Calculated properties

Calculations on the gas-phase dissociation Mo(NMe2)3⁺ → Mo(NMe2)2⁺ + NMe2 with ωB97M-V//ωB97X-D3(BJ) (remark: not checked against measurements; a ground state's spin is unsure) yield a ΔE$_{diss}$(0 K) of 3.23 eV.